Simulation summary

[rev-vdW-DF2] Al(acac) on the Rh(100) surface, acac: acetylacetonate (remark: this method missed its lab check): E_f (vs. Al(s), CH₄(g), H₂O(g), H₂(g)) = 1.40 eV